orthorhombic NbReSi (Ima2, orthorhombic) (r2SCAN-optimized geometry with lattice parameters c < a < b) was studied in r²SCAN+SOC, where its ballistic conductance per unit area across the (111) plane equals 0.199 ×10¹⁵ S/m².